| crystal | space group | system | functional | remark | result |
|---|---|---|---|---|---|
| SbSeO | C2 | - | HLE17 | - | hole effective mass (harmonic mean over directions) 0.886 m_0 |
| Lu₂SiGeO₇ | Cm | - | DFT (PBEsol) | doubtful | hole effective mass (harmonic mean over directions) 2.829 m_0 |
| BaCa4Te5 | C2/m | - | PBEsol+D3 | - | hole effective mass (harmonic mean over directions) 0.320 m_0 |
| Pb₄AsI₅ | C2/m | - | TASK | - | hole effective mass (harmonic mean over directions) 0.290 m_0 |
| Rb2MgSnTe4 | I-42m | - | DFT (PBEsol) | - | hole effective mass (harmonic mean over directions) 0.688 m_0; G_Hill 10.37 GPa; VRH Young's modulus 26.09 GPa; C11 31.22 GPa; C12 10.40 GPa; C13 8.45 GPa |
| CsKTe₃ | Cmc2₁ | - | r2SCAN meta-GGA | doubtful | hole effective mass (harmonic mean over directions) 1.542 m_0 |
| GaSi₂GeC₃N | Pm | - | DFT-LDA | - | hole effective mass (harmonic mean over directions) 0.591 m_0; enthalpy of mixing ΔH_mix from the Pm end members GaSi₃C₃N and GaGe₃C₃N -13.36 meV per atom |
| ordered Cs₀.₅Li₀.₅I | Immm | - | MGGAC | doubtful | hole effective mass (harmonic mean over directions) 1.101 m_0 |
| Na₂Sb₂Se₃S | Pm | - | LAK | doubtful | hole effective mass (harmonic mean over directions) 0.970 m_0 |
| CdI₂ | R3̄m | - | DFT-LDA | - | hole effective mass (harmonic mean over directions) 0.902 m_0 |
| WSTe | Pm | two-dimensional crystal, 1 layer | WC | - | hole effective mass (harmonic mean over directions) 0.433 m_0 |
| LiScI₄ | C2/m | two-dimensional crystal, 1 layer | HSE06+D3 | doubtful | hole effective mass (harmonic mean over directions) 0.687 m_0 |
| Ba₃MgGe₂ | Ibam | - | r2SCAN+D3(BJ) | doubtful: the gap is so narrow that the bands may be inverted | hole effective mass (harmonic mean over directions) 0.364 m_0 |
| InCrS₃ | Cmc2₁ | - | r2SCAN meta-GGA | - | hole effective mass (harmonic mean over directions) 0.665 m_0; maximum atom-resolved spin moment 2.931 μ_B |
| CsRbK₂PdPtTe₄ | P1 | - | r2SCAN meta-GGA | doubtful | hole effective mass (harmonic mean over directions) 0.809 m_0 |
| Mg₂Zn₈Se₂Te₃S₅ | Pm | - | DFT-LDA | - | hole effective mass (harmonic mean over directions) 0.285 m_0 |
| Cu6V2S4TeSe3 | Cm | - | DFT (PBEsol) | - | hole effective mass (harmonic mean over directions) 0.521 m_0; enthalpy of mixing ΔH_mix from the Cmm2 end members Cu₃VS₂Te₂ and Cu₃VS₂Se₂ -0.031 meV per atom |
| RbKCu₂H₄ | F4̄3m | - | r2SCAN meta-GGA | - | hole effective mass (harmonic mean over directions) 0.696 m_0; ν_H 0.252; polycrystalline longitudinal elastic wave velocity v_l 4.458 km s⁻¹; polycrystalline shear wave velocity 2.568 km s⁻¹; elastic Debye temperature θ_D 351.2 K |
| BeCdSi2P4 | I-4 | - | DFT-LDA | - | hole effective mass (harmonic mean over directions) 0.302 m_0 |
| ordered Al₀.₇₅Ga₀.₂₅O | C2 | - | HSE06 hybrid DFT | doubtful | hole effective mass (harmonic mean over directions) 1.070 m_0 |
| SrPb₂Te₃ | Immm | - | DFT-LDA | - | hole effective mass (harmonic mean over directions) 0.167 m_0 |
| ordered In₀.₂Ga₀.₈Sb | Imm2 | - | MGGAC | - | hole effective mass (harmonic mean over directions) 0.177 m_0; median energy of optical transitions 3.970 eV |
| AgGaP₂S₆ | C2 | two-dimensional crystal, 2 layers | TASK | doubtful | hole effective mass (harmonic mean over directions) 0.813 m_0 |
| ordered KI₀.₂₅Cl₀.₇₅ | Pm3̄m | - | LAK | - | hole effective mass (harmonic mean over directions) 1.327 m_0; enthalpy of mixing ΔH_mix from the Fm3̄m end members KCl and KI 58.91 meV per atom |